When the nearest metal to an H on metal at interstitial H (charge -1) in amorphous InZnO_x (In/Zn = 5/1) is calculated with r2SCAN ΔSCF (remark: not checked against measurements; a learned potential made the glass; without the cell's charged background, about 0.2 eV higher per unit of positive charge; some sites aren't minima in HSE06; some sites include a lasting rearrangement of the glass; most sites probably have a lower form), the mean In 3d core-level binding-energy shift over 25 In sites (relative to the In mean in the defect-free film) is -0.10 eV, the lowest In 3d chemical shift from the mean indium binding energy in the defect-free film (25 sites where the atom is indium) is -0.77 eV, the In 3d core-level shift (CLS) from the mean In 3d BE of the defect-free film, maximum across the 25 sites that are In is 0.30 eV, the mean core-level binding-energy shift ΔEB of In 3d (6 sites bonded to 4 O and 1 H, zero at the In average of the defect-free film) is -0.12 eV and the mean core-level binding-energy shift ΔEB of In 3d (18 sites bonded to 5 O and 1 H, zero at the In average of the defect-free film) is -0.09 eV.

When an In atom (neighbours O at 2.05, 2.07 and 2.10 Å; H at 1.75 Å; nearest metal In at 3.40 Å; 1.75 Å from the defect) at interstitial H (charge -1; as H on metal; nearest metals In at 1.7 Å, In at 2.2 Å, In at 2.6 Å, In at 2.8 Å and In at 2.9 Å) in amorphous In2O3 is calculated with r2SCAN ΔSCF (remark: not checked against measurements; a learned potential made the glass; usually not the lowest form at this charge; without the cell's charged background, about 0.2 eV higher per unit of positive charge), the ΔBE(In 3d) relative to the In mean in the defect-free film is 0.10 eV.

We ran LAK ΔSCF on r2SCAN geometries on a metal with a share of the trapped electrons at an O vacancy (charge 0) in amorphous InGaO_x (In/Ga = 1/1) (remark: not checked against measurements; a learned potential made the glass; some sites may ionize in a larger cell; some sites aren't minima in HSE06; some sites include a lasting rearrangement of the glass) and found that its average In 3d binding energy shift of the 7 In atoms coordinated by 5 O, with respect to the In average in the defect-free film is -0.43 eV.

We ran HSE06 ΔSCF on r2SCAN geometries on an In atom (with a share of the trapped electrons; neighbours O at 2.19, 2.22, 2.26, 2.29 and 2.64 Å; nearest metal Ga at 2.66 Å; 1.75 Å from the defect) at an O vacancy (charge 0; the missing O was bonded to 1 In and 2 Ga; nearest metals In at 1.8 Å, Ga at 1.8 Å, Ga at 2.7 Å, Ga at 3.0 Å and In at 3.6 Å) in amorphous InGaO_x (In/Ga = 2/1) (remark: not checked against measurements; a learned potential made the glass; the structure isn't a minimum in HSE06; it may ionize in a larger cell) and found that its ΔBE(In 3d) relative to the In mean in the defect-free film is -0.60 eV.

When an In atom (with a share of the trapped electrons; neighbours O at 2.16, 2.20, 2.24, 2.32 and 2.55 Å; nearest metal In at 2.94 Å; 1.67 Å from the defect) at an O vacancy with one H 2.4 Å away (charge -1; as H on metal; the missing O was bonded to 1 In, 1 Ga and 2 Zn; the metals nearest to the vacant site are In at 1.7 Å, In at 1.9 Å, Ga at 2.5 Å, In at 2.5 Å and In at 3.4 Å) in a-In–Ga–Zn–O with cation ratio In:Ga:Zn = 3:2:1 is calculated with LAK ΔSCF on r2SCAN geometries (remark: not checked against measurements; a learned potential made the glass; it may ionize in a larger cell; metals trap two of the electrons, and in HSE06 such forms are almost never as stable as charge +1; without the cell's charged background, about 0.2 eV higher per unit of positive charge), the ΔBE(In 3d) relative to the In mean in the defect-free film is -0.14 eV.

We ran LAK ΔSCF on r2SCAN geometries on an In atom (neighbours O at 2.06, 2.07, 2.29, 2.40 and 2.49 Å; H at 1.83 Å; nearest metal Ga at 2.99 Å; 1.83 Å from the defect) at interstitial H (charge -1; as H on metal; nearest metals In at 1.8 Å, In at 2.3 Å, In at 2.7 Å, In at 3.0 Å and Ga at 3.2 Å) in amorphous In-Ga-Zn oxide (In:Ga:Zn = 3:1:1) (remark: not checked against measurements; a learned potential made the glass; usually not the lowest form at this charge; without the cell's charged background, about 0.2 eV higher per unit of positive charge) and found that its ΔBE(In 3d) relative to the In mean in the defect-free film is -0.16 eV.